When Fm-3m Ag(110) on Pm-3m MgAg(110) is calculated with r2SCAN+rVV10, the ideal work of separation (W_sep) is 2.02 J m⁻², the shortest interatomic distance across the interface is 2.66 angstrom and the contact potential difference Φ(film) − Φ(substrate) is 0.0730 eV. When the cubic Co2MnGa (110)/α-Al (110) interface is calculated with r2SCAN+rVV10, the ideal work of separation (W_sep) is 3.58 J m⁻², the shortest interatomic distance across the interface is 2.37 angstrom and the contact potential difference Φ(film) − Φ(substrate) is 0.599 eV. We ran r2SCAN+rVV10 on the α-Ti3AlC2 (0001)/cubic InSb (110) interface, fit 3 (remark: this method failed a lab check: work of separation) and found that its ideal work of separation (W_sep) is 2.49 J m⁻². When the tetragonal Bi2O2Te (103)/β-KBiS2 (10-14) interface is calculated with r2SCAN+rVV10, the ideal work of separation (W_sep) is 0.667 J m⁻², the shortest interatomic distance across the interface is 2.42 angstrom and the dipole potential step across the interface is 0.700 eV. We ran r2SCAN+rVV10 on P6/mmm SrPd5(10-10) on I4/mmm Sr2ZnN2(110) (remark: this method failed a lab check: work of separation) and found that its ideal work of separation (W_sep) is 2.19 J m⁻². We ran r2SCAN+rVV10 on the pyrochlore Ca2Ta2O7 (110)/cubic PbS (110) interface and found that its ideal work of separation (W_sep) is 0.541 J m⁻², its shortest interatomic distance across the interface is 2.27 angstrom and its dipole potential step across the interface is -1.19 eV. When the orthorhombic GeS (001)/SiO2 (001) (I-42d) interface, fit 2 is calculated with r2SCAN+rVV10, the ideal work of separation (W_sep) is 1.22 J m⁻², the shortest interatomic distance across the interface is 1.86 angstrom and the dipole potential step across the interface is -2.75 eV. We ran r2SCAN+rVV10 on the monoclinic AlGa3N4 (010) [wurtzite (11-20)]/cubic AlAs (110) interface and found that its ideal work of separation (W_sep) is 1.35 J m⁻², its shortest interatomic distance across the interface is 1.86 angstrom and its dipole potential step across the interface is -0.211 eV. When the fcc Cu (100)/monoclinic Ba2ZnO3 (001) interface is calculated with r2SCAN+rVV10 (remark: this method failed a lab check: work of separation), the ideal work of separation (W_sep) is 1.07 J m⁻². When P63/mmc Ti2AlC(0001) on Fd-3m YRh2(111) is calculated with r2SCAN+rVV10, the ideal work of separation (W_sep) is 3.78 J m⁻², the shortest interatomic distance across the interface is 2.56 angstrom and the contact potential difference Φ(film) − Φ(substrate) is 0.621 eV. When P42/mnm TaO2(100) on F-43m ZnSe(110) is calculated with r2SCAN+rVV10 (remark: this method failed a lab check: work of separation), the ideal work of separation (W_sep) is 0.259 J m⁻². We ran r2SCAN+rVV10 on P63/mmc Ti2AlN(0001) on C2/c GdNbO4(110) (remark: this method failed a lab check: work of separation) and found that its ideal work of separation (W_sep) is 1.84 J m⁻². We ran r2SCAN+rVV10 on Im-3m Li(110) on I-4 Ni3P(100), fit 2 and found that its ideal work of separation (W_sep) is 2.46 J m⁻², its shortest interatomic distance across the interface is 2.37 angstrom and its contact potential difference Φ(film) − Φ(substrate) is -1.48 eV. We ran r2SCAN+rVV10 on the orthorhombic AuSn4 (001)/cubic AlSb (110) interface (remark: this method failed a lab check: work of separation) and found that its ideal work of separation (W_sep) is 0.741 J m⁻². When the rock-salt NdN (100)/tetragonal SnO2 (100) interface is calculated with r2SCAN+rVV10, the ideal work of separation (W_sep) is 0.974 J m⁻², the shortest interatomic distance across the interface is 2.46 angstrom and the dipole potential step across the interface is -2.44 eV. When I41/amd TbAsO4(100) on R-3m Sb2Te3(0001) is calculated with r2SCAN+rVV10, the ideal work of separation (W_sep) is 0.318 J m⁻², the shortest interatomic distance across the interface is 3.11 angstrom and the dipole potential step across the interface is 0.200 eV. We ran r2SCAN+rVV10 on Pm-3m PbTiO3(110) on F-43m AlP(110), fit 2 and found that its ideal work of separation (W_sep) is 2.07 J m⁻², its shortest interatomic distance across the interface is 1.79 angstrom and its dipole potential step across the interface is -1.83 eV. We ran r2SCAN+rVV10 on I-4 ZnGa2Te4(100) on I4mm Pb2ZrTiO6(110) [perovskite (100)] and found that its ideal work of separation (W_sep) is 0.295 J m⁻², its shortest interatomic distance across the interface is 2.87 angstrom and its dipole potential step across the interface is -0.219 eV. When P4/nmm LaOBr(001) on F-43m AlP(110) is calculated with r2SCAN+rVV10, the ideal work of separation (W_sep) is 0.176 J m⁻², the shortest interatomic distance across the interface is 3.43 angstrom and the dipole potential step across the interface is -0.128 eV. We ran r2SCAN+rVV10 on the palmierite-type Sr3V2O8 (01-12)/cubic SrTiO3 (110) interface and found that its ideal work of separation (W_sep) is 1.35 J m⁻², its shortest interatomic distance across the interface is 2.14 angstrom and its dipole potential step across the interface is -0.477 eV. When Fd-3m Si(100) on P4/nmm Bi2OS2(001) is calculated with r2SCAN+rVV10, the ideal work of separation (W_sep) is 1.92 J m⁻², the shortest interatomic distance across the interface is 2.21 angstrom and the dipole potential step across the interface is 1.06 eV. We ran r2SCAN+rVV10 on the orthorhombic AlTaO4 (001)/orthorhombic GeS (100) interface and found that its ideal work of separation (W_sep) is 0.334 J m⁻², its shortest interatomic distance across the interface is 2.94 angstrom and its dipole potential step across the interface is -0.137 eV. When the NaCl-type ErAs (100)/cubic HfN (100) interface is calculated with r2SCAN+rVV10, the ideal work of separation (W_sep) is 1.31 J m⁻², the shortest interatomic distance across the interface is 2.80 angstrom and the contact potential difference Φ(film) − Φ(substrate) is 1.92 eV. We ran r2SCAN+rVV10 on the cubic In2O3 (100)/tetragonal BaSe3 (001) interface and found that its ideal work of separation (W_sep) is 0.957 J m⁻², its shortest interatomic distance across the interface is 2.62 angstrom and its dipole potential step across the interface is 0.424 eV.